Calculated properties

Task: estimate the rev-vdW-DF2//r²SCAN+rVV10 result for the reaction OH* + BuSH → SBu* + H2O (BuSH = butanethiol) on OH-terminated monoclinic HfO2(-111) (2.3 terminal and 2.3 bridging OH nm⁻²) (1.31 nm² cell) (remark: r2SCAN+rVV10 missed its lab check on barriers; a lower path may exist).
Answer: barrier height measured from the adsorbed state 0.33 eV and TS energy relative to separated reactants -0.73 eV

Task: estimate the transition-state theory on HSE06-D3(BJ)//r²SCAN+rVV10 result for the reaction MoH2(C5H5)* + H2 → MoH3* + CpH on amorphous Al2O3 with 7.2 OH per nm², carrying the product of O-H* + MoCp2H2 → O-MoH2(C5H5)* + CpH (1.11 nm² cell, gas at 10 Pa) (remark: not checked against measurements; one patch of a glass that a learned potential made; the slab has a lower form).
Answer: Arrhenius activation energy for desorption of the gaseous product at 250 °C 2.32 eV and log10 of the desorption rate constant of the gaseous product in s⁻¹ at 250 °C -3.7

Q: What does rev-vdW-DF2//r²SCAN+rVV10 give for the reaction [C2H5S]* + Ru(EtCp)2 → EtCp* + [C2H5S]Ru(EtCp) (Ru(EtCp)2 = bis(ethylcyclopentadienyl)ruthenium) at a full inhibitor layer of ethanethiol (bound by EtSH → C2H5S* + ½ H2; 5.0 per nm²), less one molecule per cell, on bare TiN(100) (1.78 nm² cell) (remark: not checked against measurements; from a constrained structure, not a true saddle)?
A: The TS energy relative to separated reactants is 1.41 eV and the barrier height measured from the adsorbed state is 2.26 eV.

Task: estimate the transition-state theory on optB88-vdW//r²SCAN+rVV10 result for the reaction [C8H18O3P]* + Ru(tmm)(CO)3 → [C8H18O3P]Ru(tmm)(CO)2* + CO (Ru(tmm)(CO)3 = tricarbonyl(trimethylenemethane)ruthenium) at a full inhibitor layer of octylphosphonic acid (bound by OctPO3H2 + OH* → PC8H18O3* + H2O; 4.1 per nm²) on a-SiO2 (4.1 OH/nm²) (1.45 nm² cell, gas at 10 Pa) (remark: not checked against measurements; from a constrained structure, not a true saddle; one patch of a glass that a learned potential made; the final products' energy is unknown; the slab has a lower form; with estimated vibrations).
Answer: log10(net TOF / s⁻¹) at 150 °C, without competing reactions -45.5, log10(net TOF / s⁻¹) at 250 °C, without competing reactions -37.1 and log10(net TOF / s⁻¹) at 350 °C, without competing reactions -31.4

Q: What does transition-state theory on optB88-vdW//r²SCAN+rVV10 give for the reaction Ru(dmbd)(CO)3 → Ru(dmbd)(CO)2* + CO (Ru(dmbd)(CO)3 = tricarbonyl(2,3-dimethylbutadiene)ruthenium) on a-InGaZnO4 (6.9 OH/nm²) (1.16 nm² cell, gas at 10 Pa) (remark: r2SCAN+rVV10 missed its lab check on sticking probabilities; one patch of a glass that a learned potential made; the slab has a lower form)?
A: The log10(net TOF / s⁻¹) at 150 °C, without competing reactions is -7.0, the log10(net TOF / s⁻¹) at 250 °C, without competing reactions is -6.0, the log10(net TOF / s⁻¹) at 350 °C, without competing reactions is -5.2 and the log10(net TOF / s⁻¹) at 450 °C, without competing reactions is -4.7.

Task: estimate the transition-state theory on rev-vdW-DF2//r²SCAN+rVV10 result for the reaction Ru(EtCp)2 → C14H17Ru* + H* (by C-H scission, on the surface's metal atoms; Ru(EtCp)2 = bis(ethylcyclopentadienyl)ruthenium) on (110)-oriented W with a (2×1) superstructure of O in threefold hollows (one O per two surface W atoms) (1.13 nm² cell, gas at 10 Pa) (remark: this method missed its lab check on sticking probabilities).
Answer: Arrhenius activation energy of the surface reaction starting from the adsorbed state at 250 °C 0.47 eV, base-10 logarithm of the unimolecular rate constant from the adsorbed state in s⁻¹ at 250 °C 7.9, lg(k_rev/s⁻¹), T = 250 °C 4.9 and base-10 logarithm of the reactive sticking coefficient, 250 °C -2.0

Q: What does transition-state theory on r²SCAN+rVV10 give for the reaction [C4H9S]* + TiBr4 → Br* + [C4H9S]TiBr3 at a full inhibitor layer of butanethiol (bound by BuSH → C4H9S* + ½ H2; 6.1 per nm²) on bare (111) face of copper (1.48 nm² cell, gas at 10 Pa) (remark: not checked against measurements; an inhibitor lifts off the surface, over an unknown barrier; from a constrained structure, not a true saddle; includes a rearrangement of the surface; the final products' energy is unknown; the top may be a constrained point on the way into the layer; with estimated vibrations)?
A: The log10(net TOF / s⁻¹) at 250 °C, without competing reactions is -28.1, the log10(net TOF / s⁻¹) at 400 °C, without competing reactions is -21.9 and the log10(net TOF / s⁻¹) at 550 °C, without competing reactions is -17.9.

Task: estimate the transition-state theory on ωB97M-V//r²SCAN+rVV10 result for the reaction O-H* + HfCl4 → O-HfCl3* + HCl at a full inhibitor layer of butylphosphonic acid (bound by BuPO3H2 + OH* → PC4H10O3* + H2O; 1.4 per nm²), less one molecule per cell, on amorphous WO3, OH coverage 4.1 nm⁻² (native WOx model) (1.46 nm² cell, gas at 10 Pa) (remark: not checked against measurements; one patch of a glass that a learned potential made; with estimated vibrations).
Answer: base-10 logarithm of the unimolecular rate constant from the adsorbed state in s⁻¹ at 250 °C 6.4

Q: What does optB88-vdW//r²SCAN+rVV10 give for the reaction MoO2Cl2 → MoO2Cl* + Cl* on (110)-oriented Mo with a (2×1) superstructure of O in threefold hollows (one O per two surface Mo atoms) (1.12 nm² cell) (remark: not checked against measurements; other bonds change too; the path was followed in a higher electronic state)?
A: The E(adsorbed products) − E(separated reactants) is -2.16 eV.

Q: What does optB88-vdW//r²SCAN+rVV10 give for an inhibitor layer of imidazole (bound by imidazole → C3H3N2* + ½ H2) on bare (0001) face of ruthenium (1.57 nm² cell) (remark: r2SCAN+rVV10 missed its lab check on layers' densities and losses; this form may be reached only by further steps)?
A: The saturation coverage, until sites run out or further molecules gain over 1.5 eV less than the first is 4.4 molecules per nm².

Q: What does ωB97M-V//r²SCAN+rVV10 give for the reaction Ru(dmpd)* + H2 → RuH* + Hdmpd on amorphous Ta2O5 with 4.7 OH per nm², carrying the product of O-H* + Ru(dmpd)2 → O-Ru(dmpd)* + Hdmpd (1.27 nm² cell) (remark: not checked against measurements; one patch of a glass that a learned potential made; the precursor's own reaction is doubtful; the reference surface relaxed to a lower form; the slab has a lower form)?
A: The E(adsorbed products) − E(separated reactants) is -0.36 eV, the ΔE_r for non-interacting reactants going to non-interacting products is 2.97 eV, the ΔE, separated reactants → separated products, annealed surface is 2.22 eV and the desorption energy of the gaseous by-product is 3.32 eV.

Q: What does transition-state theory on ωB97M-V//r²SCAN+rVV10 (no better than guessing on published processes) give for the initial uptake of SiCl4 with no inhibitor on Ge(100)-(2×1):H with one H per dimer atom versus amorphous SiO2 with 4.1 OH nm⁻² (precursor at 10 Pa) (remark: r2SCAN+rVV10 missed its lab check on sticking probabilities; first steps on ideal surfaces, not a film's selectivity; one patch of a glass that a learned potential made; the limits are for a further step that takes 1 s or no time; the reference surface relaxed to a lower form; the slab has a lower form; this approach missed its lab check on selectivity)?
A: The lower bound on log10 of the uptake rate on hydrogen-terminated germanium relative to SiO2 at 400 °C is -7.0, the lower bound on log10 of the uptake rate on hydrogen-terminated germanium relative to SiO2 at 500 °C is -5.9, the lower bound on log10 of the uptake rate on hydrogen-terminated germanium relative to SiO2 at 600 °C is -5.1, the upper limit of the log10 uptake rate ratio, H-terminated Ge vs. SiO2, at 400 °C is -4.5, the upper limit of the log10 uptake rate ratio, H-terminated Ge vs. SiO2, at 500 °C is -3.8 and the upper limit of the log10 uptake rate ratio, H-terminated Ge vs. SiO2, at 600 °C is -3.2.